Task: estimate the rev-vdW-DF2 result for cyclo[C(CCH3)CHCH(O)CHCH]* + O* → cyclo[C(CCH2)CHCH(O)CHCH]* + OH* on Ru(10-11) (remark: not checked against measurements).
Answer: reaction energy E_rxn, non-interacting separate adsorbates 0.25 eV

Task: estimate the RPBE//rev-vdW-DF2 result for the reaction NH3* → NH2* + H* on Ru/Si-terminated CsCl-type RuSi(110) (remark: not checked against measurements).
Answer: reaction energy E_rxn, non-interacting separate adsorbates 0.60 eV

Task: estimate the HISS + transition-state theory with r2SCAN prefactors result for H_i in a melt-quenched a-InGaZnO4 model, dT/dt = -3 K/ps during the quench (simulation cell of 168 atoms, sample ID 6) (remark: a learned potential made the glass; the activation energy is too high, to judge by measurements).
Answer: log10 D (cm²/s) at 100 °C, q = +1 -24.9, log10 D (cm²/s) at 200 °C, q = +1 -19.7, log10 D (cm²/s) at 300 °C, q = +1 -16.4 and log10 D (cm²/s) at 400 °C, q = +1 -14.0

Q: What does transition-state theory on PBE0-D3(BJ) on r2SCAN+rVV10 geometries give for one HCl molecule in a-SiO2 with OH:Si = 1:6 (Si36O75H6 cell) (remark: not checked against measurements; the glass is a bond-switching model; may hold only below about 10^5 Pa; uncertain by an order of magnitude or more; a real film may be far more permeable; in some cells the top is approximate, as no saddle converged, or a lower path may be missing)?
A: The log10 permeability in mol/(m s Pa) at 25 °C (dilute-gas limit, median of 5 cells) is -29.3.

Q: What does ωB97M-V//r2SCAN+rVV10 give for SiMe2(NMe2)2 adsorbed on amorphous SiO2 with 4.1 Si-CH3 per nm² (associative (non-dissociative) adsorption at 0.69 nm⁻²) (remark: not checked against measurements; one small patch, and a learned potential made the glass)?
A: The adsorption energy (negative if bound) is -0.72 eV.

Q: What does r2SCAN+rVV10 give for aniline adsorbed on bare α-MoO3(010) (associative (non-dissociative) adsorption at 0.77 nm⁻²) (remark: the gap nearly closes, so it's sensitive to the cell and method)?
A: The adsorption energy (negative if bound) is -0.76 eV.

Q: What does transition-state theory on optB88-vdW//r2SCAN+rVV10 give for the reaction HfCl4 → HfCl3* + Cl* at a full inhibitor layer of butylamine (bound by BuNH2 + OH* → C4H10N* + H2O; 4.2 per nm²) on non-crystalline HfO2 with 6.7 surface OH groups per square nanometer (surface cell area 1.19 nm², p = 10 Pa) (remark: not checked against measurements; from a constrained structure, not a true saddle; one patch of a glass that a learned potential made; other bonds change too; the product can fall back, so it assumes a further step that takes 1 s; with estimated vibrations)?
A: The log10 of the site-normalised net rate (s⁻¹) at 150 °C, parallel reactions not considered is 4.2, the log10 of the site-normalised net rate (s⁻¹) at 250 °C, parallel reactions not considered is 4.1 and the log10 of the site-normalised net rate (s⁻¹) at 350 °C, parallel reactions not considered is 2.7.

Q: What does one-shot HSE06 on r2SCAN+rVV10 orbitals and geometries give for an M-phase (P21/c) ZrO2 (111) film with 3 layers of metal ions and vacuum on both sides (surface oxygen replaced by fluorine (2 F per O), 4 O exchanged per side per 49 Å²) (remark: not checked against measurements; the k-mesh can miss a band edge)?
A: The depth of the bulk conduction band minimum below the mean vacuum level of the two faces is 5.01 eV.

Task: estimate the transition-state theory with Eckart tunneling on ωB97M-V//ωB97X-D3(BJ) result for the gas-phase silylation Ni(acac)2 + Si2H6 → Ni(SiH3)(acac) + SiH3OC(CH3)(CHC(CH3)(O)) (acac: acetylacetonate) (remark: not checked against measurements; a ground state's spin is unsure).
Answer: log10 of the reaction efficiency k/k_coll at 100 °C in the high-pressure limit -18.2, log10 of the reaction efficiency k/k_coll at 200 °C in the high-pressure limit -15.7, log10 of the reaction efficiency k/k_coll at 300 °C in the high-pressure limit -14.1 and log10 of the reaction efficiency k/k_coll at 400 °C in the high-pressure limit -12.9

Task: estimate the transition-state theory on r2SCAN+rVV10 result for a Cl adatom on Ir(111) (remark: this method missed its lab check on barriers; only a scale, as the barrier is under 3 kT).
Answer: single-path hopping rate in the most favourable direction at 400 °C 2.7e+11 s⁻¹

Q: What does r2SCAN+rVV10 give for a Hf atom (bonded to 4 F, and to 3 O of the surface) of intact adsorbed HfF4 on hydroxylated α-Al2O3 (0001) facet with bridge-bonded OH at a surface concentration of 15.3/nm² (θ = 0.73 nm⁻²)?
A: The minimum bond distance r_min(Hf–F) is 1.91 Å, the largest bonded Hf–F distance is 1.98 Å, the shortest Hf–O_surf bond distance is 2.37 Å, the longest Hf–O bond length to the surface is 2.38 Å and the height h above the top non-H atom of the adsorbate-free slab is 1.9 Å.

Task: estimate the r2SCAN ΔSCF on HSE06 geometries result for an O atom (bonded to 2 Si at 1.60 to 1.62 Å with an angle of 143°; 3.8 Å from the defect's centre; 0.1 Å into the Si from the interface) at N on Si's site with added H (charge 0; 3.5 Å into the Si from the interface) in a stack of SiO2-on-silicon system with (001) substrate orientation (remark: atoms' shifts narrowly missed their lab check; one small model of the interface; includes this model's interface dipole).
Answer: O 1s BE shift (reference: mean peak position inside the amorphous SiO2, defect absent) -1.04 eV

Q: What does DFT-PBEsol give for α-PbO2-type TiO2 with 2 Bi for Ti and 1 O vacancy in 16 formula units (lowest arrangement found, stress-free) (remark: the same calculation in r2SCAN+rVV10 missed its lab check; the rutile cell can't hold a distortion that may lower it; the α-PbO2-type cell is partly reconstructed; these methods wrongly put other TiO2 phases below rutile; the α-PbO2-type cell's phonons weren't tested)?
A: The ΔE_tot w.r.t. the rutile-type phase is -72.7 meV per formula unit.

Task: estimate the HISS result for a tantalum-for-silicon substitution (TaSi) in zinc-blende SiGe in F-43m (ordered-alloy cell, N↑ − N↓ equivalent to 1 μB with defect charge 0 and 2 μB with defect charge -1) (remark: this method missed its lab check).
Answer: (0/1-) thermodynamic transition level above the valence band edge 0.82 eV and (0/1-) thermodynamic transition level below the conduction band edge 0.53 eV

Task: estimate the DFT-r2SCAN result for an In atom (with a share of the trapped electrons; neighbours O at 2.10, 2.16 and 2.19 Å; nearest metal In at 2.85 Å; 3.41 Å from the defect) at interstitial H (charge -1; as a hydroxyl; nearest metals In at 2.7 Å, In at 2.8 Å, In at 2.9 Å, In at 3.0 Å and In at 3.1 Å) in amorphous In2O3 (remark: such values missed their lab check, which had only other elements; a learned potential made the glass; it may ionize in a larger cell; metals trap two of the electrons, and in HSE06 such forms are almost never as stable as charge +1).
Answer: C_Q(¹¹⁵In) -233 MHz and electric-field-gradient (EFG) asymmetry η 0.88

Q: What does ωB97M-V/C-PCM//B3LYP-D4 give for NH3-mediated water attack that cleaves the Si–O bond of Si(OSiH3)2(CH3)-OSiH3 (a molecular model of a low-κ organosilicate) in aqueous solution (3 additional explicit water molecules, 1 M etchant, associative mechanism) (remark: this method missed its lab check; the change with temperature is unreliable)?
A: The log10 of the pseudo-first-order Eyring rate constant per bond in s⁻¹ at 80 °C and 1 mol/L etchant is -0.9.

Task: estimate the DFT-r2SCAN result for an O atom (bonded to 2 In and 1 Zn; to 2 In and 2 Zn without the defect; 3.06 Å from the defect) at interstitial H (charge -1; as a hydroxyl; nearest metals In at 2.5 Å, Zn at 2.6 Å, Ga at 2.6 Å, In at 2.6 Å and In at 3.0 Å) in amorphous In-Ga-Zn oxide (In:Ga:Zn = 2:1:1) (remark: such values missed their lab check; a learned potential made the glass; it may ionize in a larger cell; metals trap two of the electrons, and in HSE06 such forms are almost never as stable as charge +1; includes a lasting rearrangement of the glass).
Answer: oxygen-17 quadrupolar coupling C_Q 4.28 MHz and electric-field-gradient (EFG) asymmetry η 0.44

Task: estimate the RPBE ΔSCF on r2SCAN+rVV10 geometries result for a Si atom (bonded to 4 F) of intact adsorbed SiF4 on Mo(110) (clean surface) (θ = 0.89 nm⁻²) (remark: its lab check passed, but had no case like this; at best metastable, as a reacted form is lower).
Answer: Si 2p3/2 XPS peak position on a Fermi-referenced binding-energy scale calibrated with one measured line 102.31 eV

Task: estimate the harmonic transition-state theory on rev-vdW-DF2 result for the reaction cyclo[CH2CH2CH2CH2CH]* → cyclo[CH2CH2CH2CHCH]* + H* on N-terminated ε-TaN(10-11) (remark: this method missed its lab check on barriers).
Answer: log10 of the forward rate constant in s⁻¹ at 200 °C 10.9, log10 of the forward rate constant in s⁻¹ at 300 °C 11.4, log10 of the forward rate constant in s⁻¹ at 400 °C 11.7 and log₁₀(k_−1/s⁻¹), reverse step, per site with θ = 1 for each reacting adsorbate, T = 300 °C 3.8

Task: estimate the r2SCAN + Kubo-Greenwood on PBEsol geometries result for antisite disorder in CoSi in P213 (long-range order parameter 0.50, where 1 is ordered and 0 random, begun with parallel moments, atoms at rest, averaged over directions) (remark: not checked against measurements; the true value may be far higher, owing to localization; the lattice partly rebuilt itself on relaxing; a cell changed shape, which a film might not allow; not fully relaxed; this functional tends to overestimate metals' moments).
Answer: spin-up residual resistivity (spin parallel to the initial moments) 530 μΩ·cm and residual electrical resistivity of the down-spin subband alone (initial moments taken as spin up) 890 μΩ·cm

Q: What does ωB97M-V/SMD//B3LYP-D4 give for aqueous-phase Ge–H scission of GeF3-H by the HF2⁻ ion (3 additional explicit water molecules, 1 M etchant, associative mechanism) (remark: this method missed its lab check; no saddle was found, so a constrained structure stands in for it; in ωB97M-V/SMD it lies below a neighboring minimum, so is no barrier from that side)?
A: The first transition-state free energy referenced to the reactants at infinite separation (germanium–fluorine bond formation, 25 °C) is 32.0 kJ/mol.

Task: estimate the rev-vdW-DF2 result for an adlayer of N(CH3)3 on Al-terminated γ-TiAl(110) (1.37 nm² cell).
Answer: surface work function at 2.9 adsorbates/nm² 2.28 eV and average QTAIM (Bader) charge per adsorbate at 2.9 nm⁻² -0.14 e

Q: What does r2SCAN+rVV10 give for one N2 molecule in hydrogenated a-SiC containing 42 atom % H (Si40C44H60 supercell) (at the saddle point, passing through a ring of 12 Si and 12 C at one cell's bottleneck, centered 1.37 Å from the nearest atom of the glass before gas insertion, closest approach N to H 2.19 Å) (remark: the glass is a bond-switching model)?
A: The guest harm. vib. freq. (highest, glass fixed) is 2430 cm-1, the 2nd highest harmonic frequency from the guest-only partial Hessian is 310 cm-1, the 3rd largest harmonic wavenumber of the guest species with the host immobilized is 250 cm-1, the rigid-host harmonic frequency ω of guest mode 4 (in descending order of frequency) is 210 cm-1 and the rigid-host harmonic frequency ω of guest mode 5 (in descending order of frequency) is 190 cm-1.

Task: estimate the DFT (LDA) result for an anatase cell of 8 TiO2 units with 1 Nd and 1 Ta occupying Ti positions (most stable configuration found, fully relaxed cell, P1 symmetry, ideal anatase axes with a ≤ b) (remark: not checked against measurements).
Answer: a-axis length 3.733 Å, length of lattice vector b 3.770 Å, c 10.323 Å, formula unit volume Vfu 36.30 Å3 and max. cell-angle deviation from 90° 1.5 °

Q: What does ωB97X-D3(BJ) give for gaseous Ru(CO)2⁺ (doublet, cation of: dicarbonylruthenium)?
A: The distance from central Ru to ligand C is 1.870 Å and the angle subtended at Ru by two C atoms is 87 °.

Task: estimate the RPBE//rev-vdW-DF2 result for the surface dissociation step Al(CH3)3Cl* + * → Al(CH3)3* + Cl* on Al/Co-terminated CoAl(110) (remark: the barrier may be too low, as DFT didn't follow the whole path).
Answer: activation energy from the adsorbed reactant 0.14 eV

Task: estimate the PBE0-D3(BJ) result for the gas-phase reaction Bi(NEtMe)3 → Bi(NEtMe)2 + NEtMe (remark: not checked against measurements).
Answer: bond-breaking enthalpy at 298 K 179.1 kJ/mol and reaction entropy at a temperature of 298 K and a pressure of 1 bar 208 J/(mol K)

Q: What does r2SCAN+rVV10//rev-vdW-DF2 give for CH2OH* → CHOH* + H* on Rh(211) (remark: the same calculation in rev-vdW-DF2 missed its lab check; the slab's lower magnetic state isn't used)?
A: The activation energy from the adsorbed reactant is 0.25 eV.

Task: estimate the DFT-HSE06 result for substitutional Ti on an Zn site with added H near the amorphous Al2O3/amorphous InGaZn4O7 interface (within non-crystalline InGaZn4O7, 2.3 Å from interface no. 1) (remark: one site in one model; includes a wider rearrangement of the stack; not checked against measurements).
Answer: ΔE of the passivation reaction with H2 molecules as reference, EF = midgap of a-InGaZn4O7 (ΔE < 0 exothermic) -1.19 eV

Q: What does ωB97M(2)//PBE0-D3(BJ) give for the gas-phase reaction V(NEt2)4 + H2O → V(NEt2)3(OH) + HNEt2 (remark: not checked against measurements; the barrier from the reactants' complex may be much higher)?
A: The enthalpy of activation at 298 K (one step, relative to separated reactants) is 21.6 kJ/mol.

Task: estimate the scalar-relativistic r2SCAN result for an isolated neutral Mg–Fe atom pair (lowest electronic state found, positive when Fe carries the partial positive charge).
Answer: electric dipole moment μ(r = 1.6 Å) 0.21 D, electric dipole moment μ(r = 1.8 Å) 0.24 D, electric dipole moment μ(r = 2 Å) 0.17 D, electric dipole moment μ(r = 2.2 Å) 0.02 D and electric dipole moment μ(r = 2.4 Å) -0.16 D

Q: What does DFT-r2SCAN give for the recoil ejection of Cl from the surface of Cl-passivated 2×1 Si(100) surface with each dimer atom capped by a single Cl (Cl recoil perpendicular to and away from the surface, outermost site, 1 Cl–Si surface bond, cell area 1.18 nm², 0 K)?
A: The d(Cl–Si) for the bond to the surface before the kick is 2.06 Å and the atoms-in-molecules (AIM) charge on the kicked Cl before the impulse is -0.73 e.